- reaction MoCp(CO)2* → MoCp(CO)* + CO* on Mo(321): rev-vdW-DF2 (remark: the saddle has no imaginary mode on a rigid slab) Mo-C bond length in the transition state (breaking bond) 2.88 Å, net atomic Bader charges summed over the adsorbate in the transition state -2.36 e, zero-point vibrational energy correction to the forward reaction barrier 0.01 eV
- reaction MoCp(NH)* → Mo(NH)* + (Cp)* on Mo/N-terminated β-Mo2N(001): rev-vdW-DF2 (remark: the saddle has no imaginary mode on a rigid slab; close to its periodic image, so may depend on the cell's size; a much lower path may exist; DFT didn't follow the whole path) Mo-C bond length in the transition state (breaking bond) 2.80 Å, net atomic Bader charges summed over the adsorbate in the transition state -1.17 e, zero-point vibrational energy correction to the forward reaction barrier -0.18 eV
- reaction Mo(cyclo[CCHCHCHCHCH])* → Mo* + cyclo[CCHCHCHCHCH]* on Si-terminated hexagonal MoSi2(10-11): rev-vdW-DF2 (remark: the saddle has no imaginary mode on a rigid slab) Mo-C bond length in the transition state (breaking bond) 3.75 Å, net atomic Bader charges summed over the adsorbate in the transition state -0.62 e, zero-point vibrational energy correction to the forward reaction barrier -0.02 eV